Calculated properties

compound  case  functional  remark  initial-state contribution to the mean oxygen 1s binding-energy shift from the same atoms in the absence of the defect [eV]
melt-quenched amorphous InGaZnO₄ (quench rate 3 K/ps)  13 non-hydroxyl O atoms (those within 4 Å of the defect) at interstitial H (charge +1; as a hydroxyl; nearest metals Zn at 2.5 Å, In at 2.6 Å, Ga at 2.9 Å, Zn at 2.9 Å and Zn at 3.1 Å)  r2SCAN meta-GGA  not checked against measurements; a learned potential made the glass; includes a lasting rearrangement of the glass; without the cell's charged background, about 0.2 eV higher per unit of positive charge  -0.01